Simulation summary

Sc3Ti2N5 (space group I4/mmm), anion: N; r2SCAN meta-GGA; hydrolysis reaction energy ΔE for NH3 generation: -1.50 eV per H₂O